A C atom (in C3NiO3; bonded to O and Ni, and to Ni of the surface) of reacted Ni(CO)4 (split into C3NiO3 (on Ni and Si) and CO (on Ni)) on bare NiSi(010), in the setting Pnma, whose b is the shortest axis (coverage 0.89 per nm²) was studied in r2SCAN on r2SCAN+rVV10 geometries (remark: the thin slab distorts; the surface is metastable, as it has a lower form; other products may be lower), where its ground-state q_Bader(C) equals 0.89 e, its Q_Bader of C (final state, incl. core-hole charge) equals 0.21 e and its number of electrons gained by the adsorbate on core-hole formation from Bader analysis, which overestimates the charge transfer equals 1.06. Within r2SCAN-D4//PBE0-D3(BJ), the gas-phase reaction SiCl(OH)3 → SiCl(OH)2 + OH (remark: not checked against measurements) is found to have a reaction enthalpy for bond cleavage at 298 K of 537.0 kJ mol⁻¹. Within DFT-r2SCAN, zirconium diboride [P6/mmm] (AlB2 structure, sheared on the (0001) plane in the [2-1-10] direction, all other stresses zero) is found to have a shear force per unit deformed area at 1.4% shear strain of 3.59 GPa, a shear force per unit deformed area at 3.5% shear strain of 8.91 GPa, a shear force per unit deformed area at 7% shear strain of 17.4 GPa, a shear force per unit deformed area at 10.5% shear strain of 25.0 GPa, a shear force per unit deformed area at 14% shear strain of 31.4 GPa and a shear force per unit deformed area at 17.5% shear strain of 36.5 GPa. Within r2SCAN-D4//PBE0-D3(BJ), the gas-phase reaction NI2 → NI + I (remark: not checked against measurements) is found to have a reaction enthalpy for bond cleavage at 298 K of 125.5 kJ mol⁻¹.